DFT results

β-Si3N4 (P63/m), P on Si's site next to P on Si's site, charge -2 by r2SCAN → N Bader charge (one atom, 1.6 Å from the defect center) -2.12 e, N Bader charge (one atom, 1.7 Å from the defect center) -2.20 e, N Bader charge (one atom, 2.1 Å from the defect center) -2.20 e, N Bader charge (one atom, 2.2 Å from the defect center) -2.17 e, N Bader charge (one atom, 2.7 Å from the defect center) -2.24 e, Si Bader charge (one atom, 2.7 Å from the defect center) 3.07 e